Formula; Space group; Case; Method; Remark; top zone-centre optical mode [1/cm]; experimental value
orthorhombic BaSrRu₂O₆; Amm2, no. 38; -; SevenNet-0 (machine-learned potential); without LO-TO splitting; 461; -
β-PtO₂; Pnnm, no. 58; -1.2% biaxial strain parallel to (001); r2SCAN meta-GGA; without LO-TO splitting; 732; unstrained PtO2 (α, P-3m1): highest zone-centre phonon 560 cm⁻¹ (Eg, highest of Raman-active modes only, Raman scattering)